Computed values

tetragonal RuTiTaO6 (space group #102)
functional: PET-OMat-S (machine-learned potential)
elastic constant C44: 97.05 GPa
Poisson's ratio (Hill average): 0.299
longitudinal speed of sound in a polycrystal: 6.969 km/s
transverse speed of sound in a polycrystal: 3.732 km/s
elastic Debye temperature: 554.1 K

tetragonal Ti2FePdAs2 (space group #122), under an applied pressure of 2.5 GPa
functional: HSE06
lattice constant a: 5.733 Å
lattice constant c: 11.21 Å
density: 7.353 g/cm³
mean distance to the nearest neighbour: 2.422 Å
mean distance from the As site to its 10 nearest neighbours: 2.694 Å